DFT results

Within r2SCAN with HSE06 band edges, the Ti₂Ga–Ge (111) interface (remark: this method failed its lab check) is found to have an n-type barrier height of 0.68 eV and a p-type barrier height of -0.03 eV.
Au3In on Si(001) was studied in r²SCAN, where its specific interfacial energy equals 0.45 J/m^2.